compound; case; functional; remark; initial-state O 1s binding-energy shift (relative to its element's mean in the defect-free film) [eV]; initial-state O 1s binding-energy shift (relative to the same atom without the defect) [eV]
InGaZnO4 (amorphous, low density, 5.53 g/cm³); "O atom (bonded to 2 Ga and 1 Zn; 3.70 Å from the defect) at an O vacancy holding one H (charge +1; as H on metal; the missing O was bonded to 1 Ga and 3 Zn; nearest metals Ga at 1.9 Å, Zn at 2.1 Å, Zn at 2.7 Å, Zn at 3.3 Å and Zn at 3.4 Å)"; r2SCAN; "not checked against measurements; a learned potential made the glass; without the cell's charged background, about 0.2 eV higher per unit of positive charge; with the core hole its sign may differ"; 0.31; 0.00